Calculated properties

| Crystal | Space group | System | Theory | Remark | Result |
|---|---|---|---|---|---|
| zircon-type HfSiO$_4$ | - | point defect Mn$_\text{Hf}$, charge 0, spin 3/2, about C2v symmetry, nucleus: Hf with 8 O at 2.09 to 2.27 Å, 3.47 Å from the atom with the most spin, mean of 2 alike | HSE06 | - | ∫(ρ↑ − ρ↓) dV over the atom's Voronoi cell 0.001 electrons |
| zincblende GaP | F-43m | point defect W$_\text{Ga}$, charge +1, spin 1, about Td symmetry, nucleus: Ga with 4 P at 2.36 to 2.37 Å, 7.71 Å from the atom with the most spin, mean of 12 alike | r2SCAN on HSE06 geometries | - | ∫(ρ↑ − ρ↓) dV over the atom's Voronoi cell 0.002 electrons |
| ZrHfO$_4$ | Pc | (Va$_\text{O}$–Ga$_\text{Hf}$) defect complex, polar orthorhombic phase, Hf and Zr in alternate (001) planes, charge -2, spin 1/2, on the O site with 2 Hf and 1 Zr at a mean 2.11 Å, about C1 symmetry, nucleus: Hf with 6 O at 2.03 to 2.33 Å, 3.3 Å from the atom with the most spin | HSE06 | - | ∫(ρ↑ − ρ↓) dV over the atom's Voronoi cell 0.100 electrons; site-projected net spin of s character (PAW sphere) 0.001 electrons; spin-up minus spin-down p occupation in the atom's PAW sphere 0.001 electrons; d-projected spin magnetization within the atom's PAW sphere 0.075 electrons |
| wurtzite AlN | P63mc | Li on Al's site next to Ti on Al's site, charge -2, spin 1/2, about Cs symmetry, nucleus: Ti with 4 N at 1.86 to 2.16 Å, part of the defect and with the most spin | r2SCAN on HSE06 geometries | - | ∫(ρ↑ − ρ↓) dV over the atom's Voronoi cell 0.858 electrons |
| c-Si | - | (Li$_\text{i}$–Pt$_\text{Si}$) defect complex, charge 0, spin 1/2, about C1 symmetry, nucleus: Si with 4 Si at 2.35 to 2.36 Å, 5.96 Å from the atom with the most spin, mean of 2 alike | r2SCAN on HSE06 geometries | the ground state is unsure | ∫(ρ↑ − ρ↓) dV over the atom's Voronoi cell 0.032 electrons |
| alpha-quartz SiO$_2$ | - | point defect Os$_\text{Si}$, charge +2, spin 1, about C2 symmetry, nucleus: Os with 4 O at 1.77 to 1.78 Å, part of the defect and with the most spin | PBEsol on HSE06 geometries | the ground state is unsure | ∫(ρ↑ − ρ↓) dV over the atom's Voronoi cell 1.034 electrons |
| alpha-Al$_2$O$_3$ | R-3c | (Zn$_\text{Al}$–F$_\text{O}$) defect complex, charge +1, spin 1/2, about C1 symmetry, nucleus: F with 2 Al at 1.89 to 1.96 Å, part of the defect, 2.72 Å from the atom with the most spin | r2SCAN on HSE06 geometries | - | ∫(ρ↑ − ρ↓) dV over the atom's Voronoi cell -0.002 electrons |
| 4H-SiC | - | point defect Nb$_\text{Si}$, 4H polytype, charge 0, spin 1/2, on the quasi-cubic site of Si, about C1 symmetry, nucleus: Si with 4 C at 1.86 to 1.91 Å, 3.02 Å from the atom with the most spin | r2SCAN on HSE06 geometries | not fully relaxed | ∫(ρ↑ − ρ↓) dV over the atom's Voronoi cell 0.014 electrons |
| MgO | Fm-3m | Nb on Mg's site, charge +2, spin 1/2, about D4h symmetry, nucleus: Nb with 6 O at 2.00 to 2.09 Å, part of the defect and with the most spin | HSE06 | - | ∫(ρ↑ − ρ↓) dV over the atom's Voronoi cell 0.761 electrons; site-projected net spin of s character (PAW sphere) 0.005 electrons; spin-up minus spin-down p occupation in the atom's PAW sphere 0.006 electrons; d-projected spin magnetization within the atom's PAW sphere 0.755 electrons |
| diamond-cubic Ge | - | point defect Au$_\text{Ge}$, at the measured lattice, charge 0, spin 1/2, about Cs symmetry, nucleus: Au with 4 Ge at 2.42 to 2.48 Å, part of the defect, 2.48 Å from the atom with the most spin | DD-PBE0 on HSE06 geometries | sensitive to the k-mesh | ∫(ρ↑ − ρ↓) dV over the atom's Voronoi cell 0.129 electrons |
| HfO$_2$ | Pca2$_1$ | (Y$_\text{Hf}$–La$_\text{Hf}$) defect complex, charge -1, spin 1/2, about C1 symmetry, nucleus: Y with 7 O at 2.14 to 2.40 Å, part of the defect, 2.23 Å from the atom with the most spin | DD-PBE0 on HSE06 geometries | this charge is never the stable one; the electron may be partly the host's own | ∫(ρ↑ − ρ↓) dV over the atom's Voronoi cell -0.006 electrons |
| zircon-type ZrSiO$_4$ | - | (H$_\text{i}$–La$_\text{Zr}$) defect complex, charge +2, spin 1, about C1 symmetry, nucleus: La with 8 O at 2.32 to 2.48 Å and 1 H at 2.67 Å, part of the defect, 4.73 Å from the atom with the most spin | DD-PBE0 on HSE06 geometries | the defect's images may have set the spin's place | ∫(ρ↑ − ρ↓) dV over the atom's Voronoi cell 0.011 electrons |
| monoclinic Ga$_2$O$_3$ | - | point defect Ir$_\text{Ga}$, charge +1, spin 1/2, on the Ga site with 6 O at a mean 2.00 Å, about Cs symmetry, nucleus: Ga with 4 O at 1.82 to 1.88 Å, 3.37 Å from the atom with the most spin, mean of 2 alike | r2SCAN on HSE06 geometries | - | ∫(ρ↑ − ρ↓) dV over the atom's Voronoi cell 0.000 electrons |
| zincblende SiGe | - | point defect Mn$_\text{i}$, an ordered alloy, charge 0, spin 3/2, about C3v symmetry, nucleus: Ge with 4 Si at 2.38 to 2.40 Å, 4.9 Å from the atom with the most spin | r2SCAN on HSE06 geometries | the ground state is unsure | ∫(ρ↑ − ρ↓) dV over the atom's Voronoi cell 0.018 electrons |
| hexagonal La$_2$O$_3$ | - | (Va$_\text{O}$–Al$_\text{La}$) defect complex, charge -1, spin 1/2, on the O site with 4 La at a mean 2.39 Å, about Cs symmetry, nucleus: La with 6 O at 2.35 to 2.86 Å, 3.83 Å from the atom with the most spin | r2SCAN on HSE06 geometries | - | ∫(ρ↑ − ρ↓) dV over the atom's Voronoi cell 0.137 electrons |
| rutile SnO$_2$ | P4$_2$/mnm | point defect Mn$_\text{Sn}$, charge +1, spin 2, about C2v symmetry, nucleus: Sn with 6 O at 2.05 to 2.11 Å, 3.59 Å from the atom with the most spin, mean of 2 alike | r2SCAN on HSE06 geometries | - | ∫(ρ↑ − ρ↓) dV over the atom's Voronoi cell 0.002 electrons |
| cubic Y$_2$O$_3$ | - | (O$_\text{i}$–H$_\text{i}$) defect complex, charge 0, spin 1/2, about C1 symmetry, nucleus: Y with 7 O at 2.25 to 2.47 Å, 2.47 Å from the atom with the most spin | PBEsol on HSE06 geometries | this charge is never the stable one | ∫(ρ↑ − ρ↓) dV over the atom's Voronoi cell 0.005 electrons |
| wurtzite GaN | P6$_3$mc | point defect Cr$_\text{Ga}$, charge -1, spin 2, about C3v symmetry, nucleus: Cr with 4 N at 2.02 to 2.10 Å, part of the defect and with the most spin | PBEsol on HSE06 geometries | - | ∫(ρ↑ − ρ↓) dV over the atom's Voronoi cell 3.411 electrons |
| monoclinic ZrO$_2$ | - | (F$_\text{i}$–F$_\text{O}$) defect complex, charge -1, spin 1/2, on the O site with 3 Zr at a mean 2.09 Å, about C1 symmetry, nucleus: F with 3 Zr at 2.19 to 2.34 Å, 1 F at 2.27 Å and 1 O at 2.39 Å, part of the defect, 2.31 Å from the atom with the most spin | PBEsol on HSE06 geometries | - | ∫(ρ↑ − ρ↓) dV over the atom's Voronoi cell 0.013 electrons |
| ZnGaInO$_4$ | P2/m | point defect Rh$_\text{Ga}$, Ga and Zn ordered in rows, charge -1, spin 1/2, about Cs symmetry, nucleus: Zn with 4 O at 1.95 to 1.99 Å, 3.14 Å from the atom with the most spin, mean of 2 alike | HSE06 | - | ∫(ρ↑ − ρ↓) dV over the atom's Voronoi cell 0.013 electrons; site-projected net spin of s character (PAW sphere) -0.001 electrons; d-projected spin magnetization within the atom's PAW sphere 0.005 electrons |
| ZB GaAs | - | (Se$_\text{As}$–N$_\text{As}$) defect complex, charge 0, spin 1/2, about Cs symmetry, nucleus: Se with 4 Ga at 2.53 to 2.70 Å, part of the defect, 2.7 Å from the atom with the most spin | HSE06 | this charge is never the stable one; the cell is far too small for this state | ∫(ρ↑ − ρ↓) dV over the atom's Voronoi cell 0.018 electrons; site-projected net spin of s character (PAW sphere) 0.002 electrons; spin-up minus spin-down p occupation in the atom's PAW sphere 0.005 electrons; d-projected spin magnetization within the atom's PAW sphere 0.001 electrons |
| β-Si$_3$N$_4$ | - | point defect Ag$_\text{i}$, charge 0, spin 1/2, about C3h symmetry, nucleus: Si with 4 N at 1.73 to 1.74 Å, 6.05 Å from the atom with the most spin, mean of 6 alike | PBEsol on HSE06 geometries | - | ∫(ρ↑ − ρ↓) dV over the atom's Voronoi cell 0.001 electrons |
| zincblende InP | - | (H$_\text{i}$–N$_\text{P}$) defect complex, charge 0, spin 1/2, about C3v symmetry, nucleus: P with 4 In at 2.56 to 2.57 Å, 8.77 Å from the atom with the most spin, mean of 6 alike | HSE06 | - | ∫(ρ↑ − ρ↓) dV over the atom's Voronoi cell 0.002 electrons |
| anatase (TiO$_2$) | - | point defect Co$_\text{Ti}$, charge 0, spin 1/2, about C2v symmetry, nucleus: Ti with 6 O at 1.92 to 2.00 Å, 3.03 Å from the atom with the most spin, mean of 2 alike | r2SCAN on HSE06 geometries | a lower, rearranged state exists | ∫(ρ↑ − ρ↓) dV over the atom's Voronoi cell 0.000 electrons |
| α-quartz GeO$_2$ | - | point defect Hf$_\text{Ge}$, charge +1, spin 1/2, about C1 symmetry, nucleus: Hf with 4 O at 1.90 to 2.11 Å, part of the defect, 2.11 Å from the atom with the most spin | r2SCAN on HSE06 geometries | - | ∫(ρ↑ − ρ↓) dV over the atom's Voronoi cell -0.023 electrons |